[r2SCAN+rVV10] MoSbOF9 (P2_1/c): net spin moment = 0.0 Bohr magnetons per atom
[DFT-PBEsol] ZrTi4N6 (zirconium titanium nitride) (Cmcm): net spin moment = 0.0 Bohr magnetons per atom
[HSEsol] La24BiIn7O48 (lanthanum bismuth indium oxide) (Cm): net spin moment = 0.0 Bohr magnetons per atom
[PBE0] Ca7Zr8Ge(BO3)16 (R3): net spin moment = 0.0 Bohr magnetons per atom